Calculated properties

compound	space group	method	remark	mixing energy relative to TiMn4Al and TiMn4Ga in the F-43m structure [meV per atom]
Ti4Mn16Al3Ga	P-43m	vdW-DF2	doubtful: it includes the strain energy of another functional's geometry	-0.256